We ran r2SCAN+rVV10 on TiO(NO3)2 (I-4) and found that its calculated minimum vertical gap between the valence and conduction bands is 3.24 eV.

When the Sc-Ni-Ag-Bi compound ScNiAg3Bi3 (Amm2, orthorhombic) is calculated with r2SCAN+rVV10, the formation energy per atom is -0.23 eV per atom.

We ran r2SCAN+U on La4Co3IO14 (P1, triclinic) and found that its density is 6.14 g/cc and its ΔE vs. competing phases is 129 meV atom⁻¹.

When V3Te2Se (Cmcm, orthorhombic) is calculated with r2SCAN+rVV10, the formation energy per atom is -0.76 eV per atom.

When Ba2(AsO4)F (I-42d, tetragonal) is calculated with r2SCAN meta-GGA, the magnetic moment is 0.00 Bohr magnetons per atom.

When the W-Mn compound W6Mn23 (R-3m, rhombohedral) is calculated with r2SCAN meta-GGA, the density is 10.30 g/cc, the ΔE vs. competing phases is 234 meV atom⁻¹, the cohesive energy per atom is 3.98 eV per atom and the density of states at the Fermi level is 0.56 per eV per atom.

We ran r2SCAN+U on CoWO3(BO3) (P-3, trigonal) and found that its formation energy per atom is -1.96 eV per atom.

We ran r2SCAN meta-GGA on AgPdNbO4 (silver palladium niobium oxide) (Pmna, orthorhombic) and found that its density is 6.94 g/cc, its ΔE vs. competing phases is 77 meV atom⁻¹ and its cohesive energy per atom is 5.12 eV per atom.